Simulation summary

| crystal | symmetry | system | method | remark | result |
|---|---|---|---|---|---|
| SiGeN2O | #8 | 1/1 SL | DFT (PBEsol) | doubtful | harmonic mean of the directional hole effective masses 2.946 m0 |
| WS2 | P63/mmc | - | DFT-LDA | - | elastic stiffness coefficient c44 21.07 GPa; νH 0.194 |
| SnCdS2 | #166 | - | PET-OMat-S (machine-learned potential) | - | formation energy from the elements -0.45 eV/atom |
| PdPtGeSi | #6 | 1/1 SL | PET-OMat-S (machine-learned potential) | - | formation energy from the elements -0.53 eV/atom |
| YTaO4 | #119 | - | DFT (PBE) | doubtful | harmonic mean of the directional hole effective masses 2.916 m0 |
| cubic perovskite BaGeO3 | - | - | PBEsol+D3(BJ) | doubtful: it includes the strain energy of another functional's geometry | formation energy from the elements -2.33 eV/atom |
| TlAlSeTe | #160 | - | TPSS | - | theoretical VBM–CBM gap 0.00 eV |
| PbGeSe2Te | - | freestanding sheet, parallel-stacked bilayer, Se on top of Pb | r2SCAN+SOC | doubtful | E_vac − EF 5.92 eV |
| ordered Zn0.25Cd0.25Hg0.5S | #6 | 3/3 SL | DFT (PBEsol) | - | D_calc 6.213 g/cm³; average nearest-neighbor distance 2.443 Å; lattice constant a 7.040 Å; cell length b 4.044 Å; c-axis length 19.92 Å; β (conventional cell) 90.01 degrees |
| PbHgTe2 | - | sheet, two layers, turned 180°, Te over Te | rev-vdW-DF2 | doubtful | EA 4.94 eV |
| Sb2SeTe2 | - | freestanding sheet, 0°-stacked bilayer with Se directly above non-interfacial Te | hybrid DFT (HSE06) | - | theoretical direct gap Eg,dir 0.600 eV |
| CaLaPbSn5 | #25 | 1/1 SL | DFT (PBEsol) | - | V/N 26.6 A^3/atom |
| ordered GaAl0.5In0.5O3 | #6 | 2/2 SL | DFT (PBEsol) | doubtful | harmonic mean of the directional hole effective masses 3.594 m0 |
| LaTeF | P63mc | - | PET-MAD-S 1.6 (machine-learned potential) | - | elastic stiffness coefficient c44 10.09 GPa; maximum phonon frequency at Γ (simulation cell) 233.3 cm⁻¹; νH 0.325 |
| Ba2AsPBr2 | #7 | 2/2 SL | DFT-LDA | doubtful: the gap is so narrow that the bands may be crossed or inverted | theoretical VBM–CBM gap 0.10 eV |
| BiSbS3 | - | freestanding sheet, 180°-twisted bilayer, S-on-S stacking | PBE+D3(BJ) | doubtful | ionization potential (IP) 6.03 eV |